{"compound": "SrAg2SiSe4", "space_group": "No. 40", "method": "DFT-r2SCAN", "ΔEf [eV atom⁻¹]": -0.88}
{"compound": "Li5Au5Sb", "space_group": "No. 156", "method": "r2SCAN+rVV10", "density ρ [g cm⁻³]": 10.52, "energy relative to the most stable decomposition products [meV per atom]": 42, "cohesive energy (E_coh) [eV atom⁻¹]": 3.18, "D(EF) [per eV per atom]": 0.22}
{"compound": "Ba2Al3BS8", "space_group": "No. 6", "method": "DFT-r2SCAN", "net spin moment [Bohr magnetons per atom]": 0.00}
{"compound": "InSb3S6", "space_group": "No. 36", "method": "HSE06+D3", "calculated minimum vertical gap between the valence and conduction bands [eV]": 2.02, "density ρ [g cm⁻³]": 4.59, "energy relative to the most stable decomposition products [meV per atom]": 117}
{"compound": "MgIn2Se2I2", "space_group": "No. 166", "system": "(0001) slab", "method": "r2SCAN+rVV10", "surface energy γ [J m-2]": 0.11}
{"compound": "Sr2NiRh3O8", "space_group": "No. 166", "method": "DFT-r2SCAN", "density ρ [g cm⁻³]": 5.99, "energy relative to the most stable decomposition products [meV per atom]": 23, "cohesive energy (E_coh) [eV atom⁻¹]": 4.99, "D(EF) [per eV per atom]": 0.06}
{"compound": "FeVO4 (iron vanadate)", "space_group": "No. 2", "method": "PBEsol, on the structure from r2SCAN+U, of the electrons alone, at long wavelengths", "index of refraction (GGA-PBEsol)": 3.978, "PBEsol birefringence": 1.213}
{"compound": "pseudobrookite Sc2TiO5", "method": "DFT-r2SCAN", "net spin moment [Bohr magnetons per atom]": 0.00}
{"compound": "ordered Ga0.25Al0.75As", "space_group": "No. 215", "method": "DFT-r2SCAN", "density ρ [g cm⁻³]": 4.09, "energy relative to the most stable decomposition products [meV per atom]": 3, "cohesive energy (E_coh) [eV atom⁻¹]": 3.72}
{"compound": "CoSbS", "space_group": "Pbca", "method": "G0W0 with spin-orbit coupling", "calculated bandgap energy [eV]": 0.88, "expt.": "band gap 0.5 eV (pararammelsbergite type, thermal gap, from data above 600 K, resistivity vs temperature)"}
{"compound": "Na4InGa3Bi2Sb14", "space_group": "Pm", "method": "r2SCAN+rVV10", "density ρ [g cm⁻³]": 5.66, "energy relative to the most stable decomposition products [meV per atom]": 22, "cohesive energy (E_coh) [eV atom⁻¹]": 2.72}
{"compound": "CaSi10C10", "space_group": "P3m1", "system": "no spin", "method": "DFT-HSE06", "calculated minimum vertical gap between the valence and conduction bands [eV]": 2.65, "density ρ [g cm⁻³]": 3.22}
{"compound": "γ-magnesium orthosilicate", "method": "DFT-r2SCAN", "B0 [GPa]": 192, "expt.": "bulk modulus 185 GPa (ringwoodite)"}
{"compound": "Mg2CrH6", "space_group": "No. 15", "system": "wavelength: 193", "method": "HSE06 with independent particles, at long wavelengths", "static refractive index (HSE06, independent-particle approximation)": 2.28, "static birefringence Δn (HSE06, IPA)": 0.161}
{"compound": "Ag2CuAsSe4", "space_group": "I-42m", "method": "DFT-HSE06", "calculated minimum vertical gap between the valence and conduction bands [eV]": 0.39, "calculated band-gap energy (incl. SOC) [eV]": 0.30, "density ρ [g cm⁻³]": 5.62, "energy relative to the most stable decomposition products [meV per atom]": 39}
{"compound": "La2O2Te (lanthanum oxytelluride)", "space_group": "No. 164", "method": "DFT-HSE06", "calculated bandgap energy [eV]": 2.05}
{"compound": "IrGe2", "space_group": "No. 64", "method": "r2SCAN+rVV10", "ΔEf [eV atom⁻¹]": -0.23}
{"compound": "NiPtO3", "space_group": "No. 14", "method": "r2SCAN+U", "phonon mean free path at 50% cumulative lattice thermal conductivity at 300 K (BTE, r2SCAN+U) [nm]": 97.7, "Γ_4ph/Γ_total of heat-carrying phonons at 300 K (r2SCAN+U, BTE) [%]": 3.0}
{"compound": "rutile tin dioxide", "space_group": "No. 136", "method": "PBEsol, with HSE06's band energies", "n-type weighted mobility μn(md*/m0)^(3/2) [cm2/V·s]": 43, "electron mobility along the c axis of a tetragonal, trigonal or hexagonal crystal [cm2/V·s]": 490}
{"compound": "Be3TeSe2", "space_group": "No. 44", "system": "temperature: 300, mass of: Te, mass: 79.0", "method": "Boltzmann equation in r2SCAN+rVV10, with Te's mass set to 79", "directionally averaged κL at 300 K from the r2SCAN phonon BTE with one element's mass altered [W/m·K]": 79.02, "lattice thermal conductivity along the most conductive direction at 300 K (BTE, r2SCAN, atomic mass of one element changed) [W/m·K]": 82.93, "minimum over directions of the lattice thermal conductivity κl at 300 K from r2SCAN Boltzmann transport with mass substitution on one element [W/m·K]": 75.74, "r2SCAN-BTE phonon thermal conductivity anisotropy factor (highest/lowest direction) at 300 K after changing the atomic mass of one element": 1.09, "direction-averaged κL at 300 K without isotope scattering (r2SCAN phonon BTE, modified atomic mass for one element) [W/m·K]": 159.37, "average frequency-normalised phonon broadening at 300 K from Boltzmann transport in r2SCAN with a modified mass for one element [%]": 0.19}
{"compound": "CuNi4O5", "space_group": "No. 2", "method": "r2SCAN+U", "calculated bandgap energy [eV]": 1.30}
{"compound": "MnPdO4", "space_group": "No. 18", "method": "DFT-HSE06", "maximum atomic magnetic moment μ_max [Bohr magnetons]": 2.54, "saturation magnetisation μ_0M_s [T]": 0.00, "energy of the lowest non-ferromagnetic order relative to the ferromagnetic state [meV per magnetic atom]": -16}
{"compound": "V2Mo2O11", "space_group": "No. 5", "method": "r2SCAN+U, of the electrons alone, at long wavelengths", "birefringence": 0.565, "index of refraction (n)": 2.306}
{"compound": "ordered ZnTe0.8Se0.2", "space_group": "No. 156", "system": "(11-21) slab", "method": "r2SCAN+rVV10", "surface energy γ [J m-2]": 0.44}
{"compound": "MgCuSb", "space_group": "No. 120", "method": "DFT-HSE06", "calculated minimum vertical gap between the valence and conduction bands [eV]": 0.71}
{"compound": "CuNb2HS4", "space_group": "No. 51", "method": "DFT-r2SCAN", "ΔEf [eV atom⁻¹]": -0.95}
{"compound": "Mg6Cd2SeS7", "space_group": "No. 156", "system": "temperature: 300", "method": "DFT-HSE06", "κL along the highest-κL direction (BTE, HSE06, 300 K) [W/m·K]": 14.61, "directionally averaged lattice thermal conductivity κL of the isotopically pure crystal at 300 K from the HSE06 phonon BTE [W/m·K]": 11.17, "relative contribution of four-phonon processes to the scattering of heat-carrying modes at 300 K, from the Boltzmann transport equation with HSE06 [%]": 14.3, "phonon MFP at 50% of cumulative κL at 300 K from the HSE06 Boltzmann transport equation [nm]": 37.1, "lattice thermal conductivity along the a axis at 300 K from the Boltzmann transport equation with HSE06 [W/m·K]": 14.61, "κL along b at 300 K (BTE, HSE06) [W/m·K]": 14.61}
{"compound": "Al2CS", "space_group": "No. 164", "system": "temperature: 300", "method": "Boltzmann equation in r2SCAN+rVV10", "directionally averaged lattice thermal conductivity κL at 300 K from the r2SCAN phonon BTE [W/m·K]": 74.16, "lowest directional κL at 300 K (r2SCAN+vdW) [W/m·K]": 3.79, "r2SCAN Boltzmann-transport lattice thermal conductivity anisotropy (highest/lowest direction) at 300 K": 28.83, "mode-averaged phonon linewidth normalized by frequency at 300 K in r2SCAN with van der Waals corrections [%]": 0.5, "wave-like tunneling fraction of the lattice thermal conductivity at 300 K from the Boltzmann transport equation with r2SCAN [%]": 0.11}
{"compound": "(NO)F·3HF", "space_group": "No. 9", "system": "(22-1) slab", "method": "r2SCAN+rVV10", "surface energy γ [J m-2]": 0.30}
{"compound": "CoBO3", "space_group": "No. 167", "method": "DFT-HSE06", "calculated bandgap energy [eV]": 3.27}
{"compound": "GdTiMoO6", "space_group": "No. 14", "method": "r2SCAN+U", "shear elastic modulus [GPa]": 85, "modulus of elasticity [GPa]": 220}
{"compound": "V3Mo3C5", "space_group": "No. 8", "system": "(131) slab", "method": "DFT-r2SCAN", "surface energy γ [J m-2]": 1.68}